Calculated properties

We ran harmonic transition-state theory on rev-vdW-DF2 on the bond scission of adsorbed CH2C(C)CH2O that gives CH2C(C)CHO* and H* on ruthenium (10-15) (remark: this method missed its lab check on barriers) and found that its log10(k1/s⁻¹), forward step, T = 200 °C is 6.9, its log10(k1/s⁻¹), forward step, T = 300 °C is 8.0, its log10(k1/s⁻¹), forward step, T = 400 °C is 8.7 and its log10(k_rev/s⁻¹) at 300 °C, per site at unit coverages is 4.2.
We ran harmonic transition-state theory on rev-vdW-DF2 on the reaction CH3I* → CH3* + I* on Ni/Si-terminated NiSi(111) (remark: this method missed its lab check on barriers) and found that its log10(k1/s⁻¹), forward step, T = 200 °C is 6.0, its log10(k1/s⁻¹), forward step, T = 300 °C is 7.1, its log10(k1/s⁻¹), forward step, T = 400 °C is 7.9, its log10(k_rev/s⁻¹) at 300 °C, per site at unit coverages is -11.4 and its log10 of the fraction of gas-phase collisions with the surface that lead to reaction at 300 °C is -2.8.